First-principles data

[DFT-PBE] In [Im-3m]: unit-cell edge length a = 3.812 Å, density = 6.884 g/cc, mean distance to the closest neighbouring atom = 3.301 Å, minimum nearest-neighbour distance = 3.301 Å; vs lab value: In (face-centred tetragonal, I4/mmm): density 7.3 g/cm³ (293 K)